When Mo3 Te8 W1 (space group Imm2) is calculated with rev-vdW-DF2 (remark: doubtful), the average electron effective mass is 0.47 m_e.